DFT results

With r²SCAN, we obtain for the Hf2Zr2N3(101) surface in #12 a surface energy σ of 1.7 J/m².
With r²SCAN, we obtain for the Hf2Ni2Si3(010) surface in #12 (spin-paired calculation) a surface energy σ of 1.8 J/m².
Calculations on the ZnGeAsP(211) surface in #24 with r²SCAN yield a surface energy σ of 0.8 J/m².
Calculations on the Cu3Au-type PdCu3(100) surface with r²SCAN yield a surface energy σ of 1.8 J/m².
Calculations on the Mg5Ga6(041) surface in #65 with r²SCAN yield a surface energy σ of 0.7 J/m².
Calculations on the W2Mo3Si3(100) surface in #72 with r²SCAN yield a surface energy σ of 2.6 J/m².
Calculations on the CdSnGeAsP(111) surface in #1 with r²SCAN (remark: may be polar) yield a surface energy σ of 0.7 J/m².
Calculations on the Mg3ZnO4(110) surface in #31 with r2SCAN+rVV10 yield a surface energy σ of 1.6 J/m².
Calculations on the Sc2SbS(013) surface in #62 with r²SCAN yield a surface energy σ of 0.9 J/m².
Calculations on the Ca4ZnO5(101) surface in #12 with r²SCAN yield a surface energy σ of 0.7 J/m².
Calculations on the Mg2SeS(201) surface in #115 with r²SCAN yield a surface energy σ of 0.8 J/m².
Calculations on the (201) surface of Li2Cd2O3 in C2/m with r²SCAN yield a surface energy σ of 0.5 J/m².